Computed values

Calculations on Li4NbO4 (space group I4/m) (+1% biaxial strain in the (001) plane) with PET-OMAD-S (machine-learned potential) yield an energy relative to the unstrained cell of 1.159 meV/atom and a mean in-plane stress, positive in tension of 1.654 GPa.
With PBE+U, we obtain for potassium lithium vanadium fluoride (K2LiV3F12) (space group R-3m) a largest spin moment on one atom of 1.900 μB.
Calculations on iron silicide (Fe2Si5) (space group P4/mmm) (biaxially strained by +3% in the (001) plane) with PET-OMAD-S (machine-learned potential) yield an energy relative to the unstrained cell of 23.18 meV/atom and a mean in-plane stress, positive in tension of 8.975 GPa.
With DFT (PBEsol), we obtain for Cd4SSe2Te (space group C2/m) a density of states within about 0.2 eV of the Fermi level of 0.164 states/eV per atom.